First-principles data

At the r2SCAN level, Ag2Co2La7 [Imm2] shows a spectral width of the indefinite-permittivity range of 0.00 eV and a mean imaginary dielectric constant ε₂ due to interband transitions at wavelengths of 800 to 2500 nm of 52.
According to r2SCAN, La2Au4InGa3 [P-4m2] has a spectral width of the indefinite-permittivity range of 0.00 eV and a mean imaginary dielectric constant ε₂ due to interband transitions at wavelengths of 800 to 2500 nm of 28.
According to r2SCAN, BaGaPt2 [R-3m] has a spectral width of the indefinite-permittivity range of 0.35 eV and a mean imaginary dielectric constant ε₂ due to interband transitions at wavelengths of 800 to 2500 nm of 27.
At the r2SCAN level, NiSb2U [P4/nmm] shows a spectral width of the indefinite-permittivity range of 0.00 eV and a mean imaginary dielectric constant ε₂ due to interband transitions at wavelengths of 800 to 2500 nm of 40.
At the r2SCAN level, Ba3GePd3 [Cmcm] shows a spectral width of the indefinite-permittivity range of 0.00 eV and a mean imaginary dielectric constant ε₂ due to interband transitions at wavelengths of 800 to 2500 nm of 32.
According to r2SCAN, YMg5Rh [Cmcm] has a spectral width of the indefinite-permittivity range of 0.00 eV and a mean imaginary dielectric constant ε₂ due to interband transitions at wavelengths of 800 to 2500 nm of 55.
According to r2SCAN, Sr2Zn5In [Cmcm] has a spectral width of the indefinite-permittivity range of 0.00 eV and a mean imaginary dielectric constant ε₂ due to interband transitions at wavelengths of 800 to 2500 nm of 47.
According to r2SCAN, CNS2Sc4 [P2/m] has a spectral width of the indefinite-permittivity range of 0.14 eV and a mean imaginary dielectric constant ε₂ due to interband transitions at wavelengths of 800 to 2500 nm of 0.33.
According to r2SCAN, Ba2Ag3Al4Ge [P-4m2] has a spectral width of the indefinite-permittivity range of 0.00 eV and a mean imaginary dielectric constant ε₂ due to interband transitions at wavelengths of 800 to 2500 nm of 39.
According to r2SCAN, Ca2CuRh [Amm2] has a spectral width of the indefinite-permittivity range of 0.00 eV and a mean imaginary dielectric constant ε₂ due to interband transitions at wavelengths of 800 to 2500 nm of 31.
At the r2SCAN level, La2MgPd3Zn4 [P-4m2] shows a spectral width of the indefinite-permittivity range of 0.00 eV and a mean imaginary dielectric constant ε₂ due to interband transitions at wavelengths of 800 to 2500 nm of 47.
At the r2SCAN level, Au2In4Sr3 [C2/m] shows a spectral width of the indefinite-permittivity range of 0.00 eV and a mean imaginary dielectric constant ε₂ due to interband transitions at wavelengths of 800 to 2500 nm of 26.
According to r2SCAN, B3PdPt6 [P1] has a spectral width of the indefinite-permittivity range of 0.00 eV and a mean imaginary dielectric constant ε₂ due to interband transitions at wavelengths of 800 to 2500 nm of 49.
At the r2SCAN level, Cu3InLa3 [Cmcm] shows a spectral width of the indefinite-permittivity range of 0.00 eV and a mean imaginary dielectric constant ε₂ due to interband transitions at wavelengths of 800 to 2500 nm of 47.
According to r2SCAN, In4Mg3Sr2 [Cmce] has a spectral width of the indefinite-permittivity range of 0.00 eV and a mean imaginary dielectric constant ε₂ due to interband transitions at wavelengths of 800 to 2500 nm of 48.
According to r2SCAN, Ni2Sr2Zn3 [C2/m] has a spectral width of the indefinite-permittivity range of 0.00 eV and a mean imaginary dielectric constant ε₂ due to interband transitions at wavelengths of 800 to 2500 nm of 38.
At the r2SCAN level, Ag2BaIn3 [Cmcm] shows a spectral width of the indefinite-permittivity range of 0.00 eV and a mean imaginary dielectric constant ε₂ due to interband transitions at wavelengths of 800 to 2500 nm of 39.
At the r2SCAN level, YZn [Cmcm] shows a spectral width of the indefinite-permittivity range of 0.00 eV and a mean imaginary dielectric constant ε₂ due to interband transitions at wavelengths of 800 to 2500 nm of 31.
At the r2SCAN level, Ga5Pd [P21/m] shows a spectral width of the indefinite-permittivity range of 0.00 eV and a mean imaginary dielectric constant ε₂ due to interband transitions at wavelengths of 800 to 2500 nm of 56.
At the r2SCAN level, Ag3GaZn7 [P3m1] shows a spectral width of the indefinite-permittivity range of 0.00 eV and a mean imaginary dielectric constant ε₂ due to interband transitions at wavelengths of 800 to 2500 nm of 71.
According to r2SCAN, Cu [P6/mmm] has a spectral width of the indefinite-permittivity range of 0.00 eV and a mean imaginary dielectric constant ε₂ due to interband transitions at wavelengths of 800 to 2500 nm of 19.
According to r2SCAN, Mo2V2W [C2/m] has a spectral width of the indefinite-permittivity range of 0.00 eV and a mean imaginary dielectric constant ε₂ due to interband transitions at wavelengths of 800 to 2500 nm of 50.
At the r2SCAN level, ordered Sr0.5Ca1.5Zn [P4mm] shows a spectral width of the indefinite-permittivity range of 0.00 eV and a mean imaginary dielectric constant ε₂ due to interband transitions at wavelengths of 800 to 2500 nm of 25.
At the r2SCAN level, BaCu5In [I-4m2] shows a spectral width of the indefinite-permittivity range of 0.00 eV and a mean imaginary dielectric constant ε₂ due to interband transitions at wavelengths of 800 to 2500 nm of 45.
According to r2SCAN, Pt2Zr3 [P4/mbm] has a spectral width of the indefinite-permittivity range of 0.00 eV and a mean imaginary dielectric constant ε₂ due to interband transitions at wavelengths of 800 to 2500 nm of 53.
At the r2SCAN level, O3SrTa [Pnma] shows a spectral width of the indefinite-permittivity range of 0.00 eV and a mean imaginary dielectric constant ε₂ due to interband transitions at wavelengths of 800 to 2500 nm of 0.21.
At the r2SCAN level, La2Rh4PdGe3 [P-4m2] shows a spectral width of the indefinite-permittivity range of 0.00 eV and a mean imaginary dielectric constant ε₂ due to interband transitions at wavelengths of 800 to 2500 nm of 39.
According to r2SCAN, Rh5ZnZr6 [Immm] has a spectral width of the indefinite-permittivity range of 0.00 eV and a mean imaginary dielectric constant ε₂ due to interband transitions at wavelengths of 800 to 2500 nm of 53.
According to r2SCAN, DyGaZn [P63/mmc] has a spectral width of the indefinite-permittivity range of 0.08 eV and a mean imaginary dielectric constant ε₂ due to interband transitions at wavelengths of 800 to 2500 nm of 35.
According to r2SCAN, Ni5Pt4Rh [P4/mmm] has a spectral width of the indefinite-permittivity range of 0.00 eV and a mean imaginary dielectric constant ε₂ due to interband transitions at wavelengths of 800 to 2500 nm of 45.
At the r2SCAN level, CuNi2Zr2 [Immm] shows a spectral width of the indefinite-permittivity range of 0.00 eV and a mean imaginary dielectric constant ε₂ due to interband transitions at wavelengths of 800 to 2500 nm of 41.
At the r2SCAN level, Cu8Zn2Al [C2/m] shows a spectral width of the indefinite-permittivity range of 0.00 eV and a mean imaginary dielectric constant ε₂ due to interband transitions at wavelengths of 800 to 2500 nm of 21.